Simulation summary

We ran RPBE on TiMo2Co2Si3 (space group Cmcm, #63) (remark: doubtful: it includes the strain energy of another functional's geometry) and found that its mixing enthalpy with respect to Cmcm Ti3Co2Si3 and Cmcm Mo3Co2Si3 is -58.95 meV per atom.
We ran DFT-PBEsol on TiMo5Co4Si6 (space group Amm2, #38) (remark: doubtful: it includes the strain energy of another functional's geometry) and found that its mixing enthalpy with respect to Cmcm Ti3Co2Si3 and Cmcm Mo3Co2Si3 is -26.55 meV per atom.